{"formula": "rhombohedral Ba4Ir3O12", "sg": "R-3m, No. 166", "xc": "DFT (r2SCAN)", "bulk modulus [GPa]": 66}
{"formula": "rhombohedral Mg9Zn3GeSe13", "sg": "R3, No. 146", "case": "neutral zinc vacancy, under zinc-rich conditions", "xc": "DFT (r2SCAN)", "formation energy [eV]": 2.00}